DFT results

At the HISS level, H interstitial near the o-Hf₀.₅Zr₀.₅O₂(100)/a-Al₂O₃ interface (site in a-Al₂O₃ at 3.5 Å from interface no. 1, bound to 1 O in the +1 state and to 2 Al in the -1 state) (remark: one site in one model; shallow levels aren't counted; its depth differs with its charge) shows a stable charge state with the Fermi level at the VBM of orthorhombic Hf₀.₅Zr₀.₅O₂ of 1 e and a stable charge state with the Fermi level at the CBM of orthorhombic Hf₀.₅Zr₀.₅O₂ of -1 e.
At the TASK level, an O vacancy close to the o-Hf₀.₅Zr₀.₅O₂(100)/a-SiO₂ heterointerface (5.9 Å from interface 1, on the orthorhombic Hf₀.₅Zr₀.₅O₂ side) (remark: one site in one model; shallow levels aren't counted) shows a stable charge state with the Fermi level at the VBM of orthorhombic Hf₀.₅Zr₀.₅O₂ of 2 e and a stable charge state with the Fermi level at the CBM of orthorhombic Hf₀.₅Zr₀.₅O₂ of -2 e.